Simulation summary

Sr3AuSn3 (C2/m) was studied in DFT (r2SCAN), where its Au–Sn nearest-neighbor distance equals 2.83 Å, its NN Sn–Sn separation equals 2.93 Å and its Sr–Sn nearest-neighbor distance equals 3.37 Å. Ag2CuAlSe4 (I-4) was studied in DFT (r2SCAN), where its Cu–Se nearest-neighbor distance equals 2.38 Å, its Al–Se nearest-neighbor distance equals 2.40 Å and its Ag–Se nearest-neighbor distance equals 2.60 Å.